Simulation summary

DFT (PBEsol) predicts that C2Cr3Mo (Fmm2, No. 42) has a V/N of 9.5 Å3/atom.